Simulation summary

Crystal & Space group & System & Method & Density of states within about 0.4 eV of the Fermi level [states/eV per atom] \\
\hline
HfRhAl & Pnma, #62 & tin atom occupying an aluminum lattice site (Sn$_{\mathrm{Al}}$), 1 out of 8 & r2SCAN+SOC & 0.480 \\
1T-SiTe$_{2}$ & - & carbon atom occupying a silicon lattice site (C$_{\mathrm{Si}}$), 1 out of 9 & rev-vdW-DF2 & 0.514 \\